DFT results

crystal; space group; system; theory; remark; result
B1 rubidium iodide; -; p-type conduction; HSE06 with spin–orbit coupling; -; "Seebeck coefficient (1e+18 cm⁻³ doping, 600 K) 720 uV/K; Seebeck coefficient (1e+19 cm⁻³ doping, 600 K) 522 uV/K; Seebeck coefficient (1e+20 cm⁻³ doping, 600 K) 327 uV/K; Seebeck coefficient (1e+21 cm⁻³ doping, 600 K) 151 uV/K"
tristrontium aluminate; I4/mmm; p-type conduction; r²SCAN with spin–orbit coupling; -; "Seebeck coefficient (1e+18 cm⁻³ doping, 600 K) 642 uV/K; Seebeck coefficient (1e+19 cm⁻³ doping, 600 K) 445 uV/K; Seebeck coefficient (1e+20 cm⁻³ doping, 600 K) 251 uV/K; Seebeck coefficient (1e+21 cm⁻³ doping, 600 K) 92 uV/K"
calcium hafnium oxide (Ca6HfO8); Fm-3m; electron carriers; HSE06 with spin–orbit coupling; -; "Seebeck coefficient (1e+18 cm⁻³ doping, 600 K) -642 uV/K; Seebeck coefficient (1e+19 cm⁻³ doping, 600 K) -444 uV/K; Seebeck coefficient (1e+20 cm⁻³ doping, 600 K) -252 uV/K; Seebeck coefficient (1e+21 cm⁻³ doping, 600 K) -92 uV/K"
Ba3Sn2O7; Cmmm; holes; r²SCAN with spin–orbit coupling; -; "Seebeck coefficient (1e+18 cm⁻³ doping, 600 K) 793 uV/K; Seebeck coefficient (1e+19 cm⁻³ doping, 600 K) 595 uV/K; Seebeck coefficient (1e+20 cm⁻³ doping, 600 K) 399 uV/K; Seebeck coefficient (1e+21 cm⁻³ doping, 600 K) 221 uV/K"
AlGeO3; P-31m; p-type conduction; r²SCAN with spin–orbit coupling; -; "Seebeck coefficient (1e+18 cm⁻³ doping, 600 K) 610 uV/K; Seebeck coefficient (1e+19 cm⁻³ doping, 600 K) 413 uV/K; Seebeck coefficient (1e+20 cm⁻³ doping, 600 K) 229 uV/K; Seebeck coefficient (1e+21 cm⁻³ doping, 600 K) 117 uV/K"
pyrite-type MgSe2; Pa-3; p-type conduction; HSE06 with spin–orbit coupling; -; "Seebeck coefficient (1e+18 cm⁻³ doping, 600 K) 702 uV/K; Seebeck coefficient (1e+19 cm⁻³ doping, 600 K) 504 uV/K; Seebeck coefficient (1e+20 cm⁻³ doping, 600 K) 307 uV/K; Seebeck coefficient (1e+21 cm⁻³ doping, 600 K) 119 uV/K"
silver oxide (Ag3O); P-31m; p-type conduction; HSE06 with spin–orbit coupling; -; "Seebeck coefficient (1e+18 cm⁻³ doping, 600 K) -95 uV/K; Seebeck coefficient (1e+19 cm⁻³ doping, 600 K) -86 uV/K; Seebeck coefficient (1e+20 cm⁻³ doping, 600 K) 27 uV/K; Seebeck coefficient (1e+21 cm⁻³ doping, 600 K) 94 uV/K"
magnesium beryllium tin phosphide (MgBeSn2P4); I-4; p-type conduction; HSE06 with spin–orbit coupling; -; "Seebeck coefficient (1e+18 cm⁻³ doping, 600 K) 623 uV/K; Seebeck coefficient (1e+19 cm⁻³ doping, 600 K) 426 uV/K; Seebeck coefficient (1e+20 cm⁻³ doping, 600 K) 240 uV/K; Seebeck coefficient (1e+21 cm⁻³ doping, 600 K) 94 uV/K"
yttrium indium sulfide (YIn3S6); P2_1/m; electron carriers; HSE06 with spin–orbit coupling; -; "Seebeck coefficient (1e+18 cm⁻³ doping, 600 K) -406 uV/K; Seebeck coefficient (1e+19 cm⁻³ doping, 600 K) -224 uV/K; Seebeck coefficient (1e+20 cm⁻³ doping, 600 K) -109 uV/K; Seebeck coefficient (1e+21 cm⁻³ doping, 600 K) -38 uV/K"
orthorhombic Sb2Se3; Pnma; electrons; HSE06 with spin–orbit coupling; -; "Seebeck coefficient (1e+18 cm⁻³ doping, 600 K) -579 uV/K; Seebeck coefficient (1e+19 cm⁻³ doping, 600 K) -381 uV/K; Seebeck coefficient (1e+20 cm⁻³ doping, 600 K) -188 uV/K; Seebeck coefficient (1e+21 cm⁻³ doping, 600 K) -46 uV/K"
Ag2CuPO4; P1; electron carriers; HSE06 with spin–orbit coupling; -; "Seebeck coefficient (1e+18 cm⁻³ doping, 600 K) -551 uV/K; Seebeck coefficient (1e+19 cm⁻³ doping, 600 K) -354 uV/K; Seebeck coefficient (1e+20 cm⁻³ doping, 600 K) -168 uV/K; Seebeck coefficient (1e+21 cm⁻³ doping, 600 K) -44 uV/K"
strontium phosphide (SrP3); C2/m; electron carriers; r²SCAN with spin–orbit coupling; The undoped crystal's own electrons and holes change the coefficient by 10 μV/K or more up to 10¹⁹ per cm³ at 300 K, up to 10¹⁹ at 600 K and up to 10²⁰ at 900 K, and the second set's often at heavier doping and lower temperature too. Those values, of which some even have their sign reversed, hang on the gap, and on giving electrons and holes the same relaxation time. r2SCAN can close a real gap. HSE06 gives these bands a gap of 0.31 eV; "Seebeck coefficient (1e+18 cm⁻³ doping, 600 K) 21 uV/K; Seebeck coefficient (1e+19 cm⁻³ doping, 600 K) -41 uV/K; Seebeck coefficient (1e+20 cm⁻³ doping, 600 K) -113 uV/K"
AgBiO3; R-3; electrons; r²SCAN with spin–orbit coupling; The undoped crystal's own electrons and holes change the coefficient by 10 μV/K or more up to 10²⁰ per cm³ at 300 K, up to 10²⁰ at 600 K and up to 10²⁰ at 900 K, and the second set's often at heavier doping and lower temperature too. Those values hang on the overlap, and on giving electrons and holes the same relaxation time. r2SCAN can close a real gap. HSE06 gives these bands no gap; "Seebeck coefficient (1e+18 cm⁻³ doping, 600 K) -43 uV/K; Seebeck coefficient (1e+19 cm⁻³ doping, 600 K) -44 uV/K; Seebeck coefficient (1e+20 cm⁻³ doping, 600 K) -46 uV/K; Seebeck coefficient (1e+21 cm⁻³ doping, 600 K) -26 uV/K"
Ag5(PO4)Te; P4/nmm; electrons; HSE06 with spin–orbit coupling; -; "Seebeck coefficient (1e+18 cm⁻³ doping, 600 K) -438 uV/K; Seebeck coefficient (1e+19 cm⁻³ doping, 600 K) -247 uV/K; Seebeck coefficient (1e+20 cm⁻³ doping, 600 K) -95 uV/K"
strontium germanate; P-1; p-type conduction; r²SCAN with spin–orbit coupling; The holes are so heavy that they may hop rather than move in bands, which the calculation assumes; "Seebeck coefficient (1e+18 cm⁻³ doping, 600 K) 768 uV/K; Seebeck coefficient (1e+19 cm⁻³ doping, 600 K) 570 uV/K; Seebeck coefficient (1e+20 cm⁻³ doping, 600 K) 371 uV/K; Seebeck coefficient (1e+21 cm⁻³ doping, 600 K) 168 uV/K"
tantalum tetrachloride; C2/m; p-type conduction; r²SCAN with spin–orbit coupling; "The undoped crystal's own electrons and holes change the coefficient by 10 μV/K or more up to 10¹⁹ per cm³ at 900 K, and the second set's often at heavier doping and lower temperature too. Those values, of which some even have their sign reversed, hang on the gap, and on giving electrons and holes the same relaxation time. r2SCAN usually makes a gap too narrow. HSE06 gives these bands a gap of 2.09 eV; The holes are so heavy that they may hop rather than move in bands, which the calculation assumes"; "Seebeck coefficient (1e+18 cm⁻³ doping, 600 K) 778 uV/K; Seebeck coefficient (1e+19 cm⁻³ doping, 600 K) 579 uV/K; Seebeck coefficient (1e+20 cm⁻³ doping, 600 K) 380 uV/K; Seebeck coefficient (1e+21 cm⁻³ doping, 600 K) 171 uV/K"
NdZnAsO; P4/nmm; electron carriers; r²SCAN with spin–orbit coupling; -; "Seebeck coefficient (1e+18 cm⁻³ doping, 600 K) -448 uV/K; Seebeck coefficient (1e+19 cm⁻³ doping, 600 K) -257 uV/K; Seebeck coefficient (1e+20 cm⁻³ doping, 600 K) -118 uV/K"
Hg2CdTeSe2; Cmc2_1; p-type conduction; r²SCAN with spin–orbit coupling; The undoped crystal's own electrons and holes change the coefficient by 10 μV/K or more up to 10¹⁹ per cm³ at 300 K, up to 10²⁰ at 600 K and up to 10²⁰ at 900 K, and the second set's often at heavier doping and lower temperature too. Those values, of which some even have their sign reversed, hang on the gap, and on giving electrons and holes the same relaxation time. r2SCAN usually makes a gap too narrow. HSE06 gives these bands a gap of 0.29 eV; "Seebeck coefficient (1e+18 cm⁻³ doping, 600 K) -76 uV/K; Seebeck coefficient (1e+19 cm⁻³ doping, 600 K) 29 uV/K; Seebeck coefficient (1e+20 cm⁻³ doping, 600 K) 185 uV/K; Seebeck coefficient (1e+21 cm⁻³ doping, 600 K) 74 uV/K"
Pb2VO2F5; P-1; holes; HSE06 with spin–orbit coupling; -; "Seebeck coefficient (1e+18 cm⁻³ doping, 600 K) 720 uV/K; Seebeck coefficient (1e+19 cm⁻³ doping, 600 K) 521 uV/K; Seebeck coefficient (1e+20 cm⁻³ doping, 600 K) 324 uV/K; Seebeck coefficient (1e+21 cm⁻³ doping, 600 K) 130 uV/K"
Sc2VO4(AsO4); I-4m2; electrons; r²SCAN with spin–orbit coupling; -; "Seebeck coefficient (1e+18 cm⁻³ doping, 600 K) -671 uV/K; Seebeck coefficient (1e+19 cm⁻³ doping, 600 K) -473 uV/K; Seebeck coefficient (1e+20 cm⁻³ doping, 600 K) -279 uV/K; Seebeck coefficient (1e+21 cm⁻³ doping, 600 K) -116 uV/K"
ordered BeTe0.75Se0.25; P-4m2; electron carriers; r²SCAN with spin–orbit coupling; -; "Seebeck coefficient (1e+18 cm⁻³ doping, 600 K) -535 uV/K; Seebeck coefficient (1e+19 cm⁻³ doping, 600 K) -341 uV/K; Seebeck coefficient (1e+20 cm⁻³ doping, 600 K) -173 uV/K; Seebeck coefficient (1e+21 cm⁻³ doping, 600 K) -61 uV/K"
CaMoN3; C2/m; electrons; HSE06 with spin–orbit coupling; -; "Seebeck coefficient (1e+18 cm⁻³ doping, 600 K) -796 uV/K; Seebeck coefficient (1e+19 cm⁻³ doping, 600 K) -597 uV/K; Seebeck coefficient (1e+20 cm⁻³ doping, 600 K) -399 uV/K; Seebeck coefficient (1e+21 cm⁻³ doping, 600 K) -205 uV/K"
Bi2Sn5S8; P-3m1; electrons; r²SCAN with spin–orbit coupling; The undoped crystal's own electrons and holes change the coefficient by 10 μV/K or more up to 10²⁰ per cm³ at 300 K, up to 10²⁰ at 600 K and up to 10²⁰ at 900 K, and the second set's often at heavier doping and lower temperature too. Those values, of which some even have their sign reversed, hang on the overlap, and on giving electrons and holes the same relaxation time. r2SCAN can close a real gap. HSE06 gives these bands no gap; "Seebeck coefficient (1e+18 cm⁻³ doping, 600 K) 36 uV/K; Seebeck coefficient (1e+19 cm⁻³ doping, 600 K) 35 uV/K; Seebeck coefficient (1e+20 cm⁻³ doping, 600 K) 25 uV/K; Seebeck coefficient (1e+21 cm⁻³ doping, 600 K) -53 uV/K"
magnesium zirconium oxide (MgZr2O5); Cmcm; electron carriers; r²SCAN with spin–orbit coupling; -; "Seebeck coefficient (1e+18 cm⁻³ doping, 600 K) -682 uV/K; Seebeck coefficient (1e+19 cm⁻³ doping, 600 K) -484 uV/K; Seebeck coefficient (1e+20 cm⁻³ doping, 600 K) -288 uV/K; Seebeck coefficient (1e+21 cm⁻³ doping, 600 K) -115 uV/K"
Sn3GeO5; P2_1; p-type conduction; HSE06 with spin–orbit coupling; -; "Seebeck coefficient (1e+18 cm⁻³ doping, 600 K) 571 uV/K; Seebeck coefficient (1e+19 cm⁻³ doping, 600 K) 374 uV/K; Seebeck coefficient (1e+20 cm⁻³ doping, 600 K) 192 uV/K; Seebeck coefficient (1e+21 cm⁻³ doping, 600 K) 66 uV/K"
strontium palladium oxide (SrPd3O4); Pm-3n; electron carriers; r²SCAN with spin–orbit coupling; The undoped crystal's own electrons and holes change the coefficient by 10 μV/K or more up to 10²⁰ per cm³ at 300 K, up to 10²¹ at 600 K and up to 10²¹ at 900 K, and the second set's often at heavier doping and lower temperature too. Those values, of which some even have their sign reversed, hang on the overlap, and on giving electrons and holes the same relaxation time. r2SCAN can close a real gap; "Seebeck coefficient (1e+18 cm⁻³ doping, 600 K) 17 uV/K; Seebeck coefficient (1e+19 cm⁻³ doping, 600 K) 16 uV/K; Seebeck coefficient (1e+20 cm⁻³ doping, 600 K) 4 uV/K; Seebeck coefficient (1e+21 cm⁻³ doping, 600 K) -57 uV/K"
ordered Sn0.125Ge0.875Te; R3m; p-type conduction; r²SCAN with spin–orbit coupling; The undoped crystal's own electrons and holes change the coefficient by 10 μV/K or more up to 10¹⁸ per cm³ at 600 K and up to 10¹⁹ at 900 K, and the second set's often at heavier doping and lower temperature too. Those values hang on the gap, and on giving electrons and holes the same relaxation time. r2SCAN usually makes a gap too narrow. HSE06 gives these bands a gap of 0.53 eV; "Seebeck coefficient (1e+18 cm⁻³ doping, 600 K) 307 uV/K; Seebeck coefficient (1e+19 cm⁻³ doping, 600 K) 362 uV/K; Seebeck coefficient (1e+20 cm⁻³ doping, 600 K) 190 uV/K; Seebeck coefficient (1e+21 cm⁻³ doping, 600 K) 48 uV/K"
Na2S2O7; P-1; electrons; r²SCAN with spin–orbit coupling; -; "Seebeck coefficient (1e+18 cm⁻³ doping, 600 K) -512 uV/K; Seebeck coefficient (1e+19 cm⁻³ doping, 600 K) -316 uV/K; Seebeck coefficient (1e+20 cm⁻³ doping, 600 K) -138 uV/K"
magnesium molybdenum oxide (Mg3MoO6); R3; electron carriers; HSE06 with spin–orbit coupling; -; "Seebeck coefficient (1e+18 cm⁻³ doping, 600 K) -805 uV/K; Seebeck coefficient (1e+19 cm⁻³ doping, 600 K) -607 uV/K; Seebeck coefficient (1e+20 cm⁻³ doping, 600 K) -408 uV/K; Seebeck coefficient (1e+21 cm⁻³ doping, 600 K) -214 uV/K"
SrSb2O4; C2/m; electrons; r²SCAN with spin–orbit coupling; -; "Seebeck coefficient (1e+18 cm⁻³ doping, 600 K) -741 uV/K; Seebeck coefficient (1e+19 cm⁻³ doping, 600 K) -544 uV/K; Seebeck coefficient (1e+20 cm⁻³ doping, 600 K) -349 uV/K; Seebeck coefficient (1e+21 cm⁻³ doping, 600 K) -172 uV/K"
TlH5P2O8; C2/c; electron carriers; HSE06 with spin–orbit coupling; -; "Seebeck coefficient (1e+18 cm⁻³ doping, 600 K) -718 uV/K; Seebeck coefficient (1e+19 cm⁻³ doping, 600 K) -520 uV/K; Seebeck coefficient (1e+20 cm⁻³ doping, 600 K) -323 uV/K; Seebeck coefficient (1e+21 cm⁻³ doping, 600 K) -136 uV/K"
Ca5(AsO4)3F; P-1; holes; HSE06 with spin–orbit coupling; The holes are so heavy that they may hop rather than move in bands, which the calculation assumes; "Seebeck coefficient (1e+18 cm⁻³ doping, 600 K) 837 uV/K; Seebeck coefficient (1e+19 cm⁻³ doping, 600 K) 639 uV/K; Seebeck coefficient (1e+20 cm⁻³ doping, 600 K) 441 uV/K; Seebeck coefficient (1e+21 cm⁻³ doping, 600 K) 244 uV/K"